First-principles data

β-Si3N4(0001) (Cl: 6.0 nm⁻², NH: 6.0 nm⁻²), etch step (*N)2(*NH)SiCl + HF(g) + H2O(g) → (*N)2(*NH)SiF + HCl(g) + H2O(g) (HF replacing Cl, with H2O as the proton's relay), 1.50 nm² surface cell by r2SCAN+rVV10 -> change in the slab's outward dipole per simulation cell on going from the unreacted surface to the saddle point 0.31 e Å, change in supercell dipole along the outward surface normal, from the pre-reaction surface to the post-reaction surface free of gaseous products 0.00 e Å
Si(100)-(2×1), with one H on each dimer atom, reaction Si-H* + BMe3 → Si-BMe2* + CH4 (ligand exchange on a hydrogen-ended surface), 1.18 nm² cell by r2SCAN+rVV10 -> μ_z(TS) − μ_z(initial surface) per cell with z pointing out of the surface 0.16 e Å, transition-state Hirshfeld charge of the reacting silicon atom 0.09 e, transition-state Hirshfeld charge of the reacting hydrogen atom 0.03 e, transition-state Hirshfeld charge of the reacting boron atom 0.02 e, transition-state Hirshfeld charge of the reacting carbon atom -0.10 e, Δμ_⊥ per cell after the step vs. the surface before it (positive outward, any gas product removed) 0.18 e Å